Calculated properties

According to a mean-field microkinetic model on optB88-vdW//rev-vdW-DF2 (worse than guessing on published processes), thermal ALD of Rh on Rh(111) from Rh(Me-amd)(CO)2, then H2O2 (doses: 10 Pa for 2 s then 100 Pa for 10 s, with 5 s purges, Me-amd: N,N'-dimethylacetamidinate) (remark: this model missed its lab check; depends on steps whose barriers are unknown; the model has no sink for the precursor's carbon, so any that stays limits growth; self-limited growth, with solid C favoured) has a net Rh growth per cycle (200 °C) of 3.3 atoms/nm².